First-principles data

Ag₂LaBaO₄ [#123]
functional: DFT (r2SCAN)
bulk modulus B0: 106 GPa

(PH4)Cl·3HF [P1]
functional: r²SCAN+rVV10
bulk modulus B0: 15 GPa